formula & space group & case & method & result \\
\hline
w-aluminium nitride & - & N-site vacancy neighboring H at an interstitial site, charge -1, spin 1/2, about C1 symmetry, nucleus: Al with 4 N at 1.87 to 1.89 Å, 3.08 Å from the atom with the most spin & HSE06 & quadrupole coupling constant CQ(²⁷Al) 0.92 MHz; quadrupole asymmetry parameter 0.06; spin density integrated over the atom's Voronoi cell 0.009 electrons; l = 0 projected spin population in the atom's PAW sphere 0.002 electrons; integrated p spin density inside the atomic PAW sphere 0.004 electrons; integrated d spin density inside the atomic PAW sphere 0.001 electrons \\
theta-aluminum(III) oxide & C2/m, No. 12 & N on the O site, charge 0, spin 1/2, on the O site with 3 Al at a mean 1.79 Å, about Cs symmetry, nucleus: Al with 3 O at 1.75 to 1.79 Å and 1 N at 1.82 Å, 1.82 Å from the atom with the most spin, mean of 2 alike & r²SCAN on HSE06 geometries & quadrupole coupling constant CQ(²⁷Al) 5.59 MHz; spin density integrated over the atom's Voronoi cell 0.002 electrons \\